(001) hafnium dodecaboride surface [#225], 3.7 Å thick | hybrid DFT (HSE06) (remark: doubtful: it includes the strain energy of another functional's geometry) | surface energy per unit area: 4.1 J/m²
(110) Pt₄Ni₄Ga surface [#139], 11.1 Å thick | DFT (r2SCAN) (remark: doubtful) | work function φ: 5.2 eV
TiMo₂RuN₄ [#164], O-on-N substitution (next to 3 Mo and 3 Ti), substitution level 1/16 | vdW-DF3-opt2 (remark: doubtful: the cells may differ in a second way, such as a distortion that only some of them made, so their differences needn't come from the stated change) | DOS within ~0.4 eV of E_F: 0.620 states/eV per atom
SrLaSi₃ [#63], neutral Si vacancy (site 2 of 3), cell size N_atoms = 30 | OFR2 | DOS within ~0.4 eV of E_F: 0.477 states/eV per atom